Simulation summary

* Ag2 Hg1 S3 Se1 Si1 (Cm): DFT-r2SCAN direction-averaged hole mass mh (harmonic mean) 0.960 m0
* Bi6SeS5Te3 (Cm): r²SCAN+D3(BJ) direction-averaged hole mass mh (harmonic mean) 0.871 m0, excess enthalpy over a mechanical mixture of R-3m Bi2Se2Te and R-3m Bi2S2Te 0.507 meV atom⁻¹
* Rb2PdSSe (Imm2): DFT-PBEsol (remark: doubtful) direction-averaged hole mass mh (harmonic mean) 1.428 m0
* Ca1 Cl2 O4 (Ccce), freestanding sheet, 2 ML: r²SCAN+D3(BJ) (remark: doubtful) direction-averaged hole mass mh (harmonic mean) 5.313 m0